Calculated properties

[LDA] VMoN₂ (P6₃/mmc), (112̄0)-oriented surface, d_slab = 5.6 Å: surface energy = 3.12 J/m2
[r²SCAN] Lu₂Pd₂Pb (P4/mbm), (100)-oriented surface, d_slab = 3.8 Å: surface energy = 1.29 J/m2
[EAM (force field)] FeCoNi (I4mm), (100)-oriented surface, d_slab = 3.7 Å: surface energy = 2.04 J/m2
[WC] Sr₂AgO₄ (I4/mmm), (001)-oriented surface, d_slab = 18.7 Å (remark: doubtful: it includes the strain energy of another functional's geometry): surface energy = 0.77 J/m2
[GGA-PBE] BaFe2S4 (I4/m), (100) surface, 3.6 Å film (remark: doubtful: it includes the strain energy of another functional's geometry): surface energy = 0.23 J/m2
[SevenNet-0 (machine-learned potential)] LiLaSb₂ (P4/nmm), (100)-oriented surface, d_slab = 8.7 Å: surface energy = 0.73 J/m2
[CHGNet 0.3.0 (machine-learned potential)] AgSe (F-43m), (110) surface, 10.3 Å film: surface energy = 0.15 J/m2
[MACE-MPA-0 (machine-learned potential)] Cu₂As (P4/nmm), (001)-oriented surface, d_slab = 11.9 Å: surface energy = 0.45 J/m2
[LDA] MgZnO₂ (P4/mmm), (110)-oriented surface, d_slab = 17.0 Å (remark: doubtful: it includes the strain energy of another functional's geometry): surface energy = 1.07 J/m2
[GGA-PBEsol] LiAg3 (P63/mmc), (0001) surface, 11.7 Å film: surface energy = 0.93 J/m2
[GGA-PBE] InGa₂As₃ (Imm2), (010)-oriented surface, d_slab = 12.5 Å: surface energy = 0.53 J/m2
[GGA-PBEsol] FeB-type TiSi (Pnma), (100) surface, 13.1 Å film (remark: doubtful: it includes the strain energy of another functional's geometry): surface energy = 2.55 J/m2
[GGA-PBEsol] AlFe₂Si (Fm3̄m), (110)-oriented surface, d_slab = 5.9 Å (remark: doubtful): surface energy = 2.50 J/m2
[r²SCAN] L12 ZrIr₃ (Pm3̄m), (111)-oriented surface, d_slab = 6.9 Å (remark: doubtful: it includes the strain energy of another functional's geometry): surface energy = 2.60 J/m2
[MACE-MPA-0 (machine-learned potential)] CsCl-type CsI (Pm3̄m), (110)-oriented surface, d_slab = 16.5 Å: surface energy = 0.14 J/m2
[GGA-PBE] KIn₄ (I4/mmm), (100)-oriented surface, d_slab = 9.9 Å: surface energy = 0.39 J/m2
[GGA-PBE] AlCu (R3̄m), (101̄0)-oriented surface, d_slab = 5.6 Å: surface energy = 1.03 J/m2
[PET-OMAD-S (machine-learned potential)] W₂Mo (Fmmm), (001)-oriented surface, d_slab = 13.4 Å: surface energy = 3.46 J/m2
[SCAN] In₂AlP₂As (Cm), (010)-oriented surface, d_slab = 8.2 Å (remark: doubtful: it includes the strain energy of another functional's geometry): surface energy = 0.73 J/m2
[SevenNet-0 (machine-learned potential)] CrB-type SrSi, (001)-oriented surface, d_slab = 6.1 Å: surface energy = 0.57 J/m2
[GGA-PBEsol] Mg₃P₂ (P3̄m1), (112̄0)-oriented surface, d_slab = 12.4 Å: surface energy = 0.95 J/m2
[EAM (force field)] Pt₃Au (Pm3̄m), (111)-oriented surface, d_slab = 6.9 Å: surface energy = 1.68 J/m2
[MACE-MPA-0 (machine-learned potential)] RbHg2 (Imma), (100) surface, 10.6 Å film: surface energy = 0.18 J/m2
[EAM (force field)] NiAl₃ (R3̄m), (112̄0)-oriented surface, d_slab = 5.7 Å: surface energy = 1.31 J/m2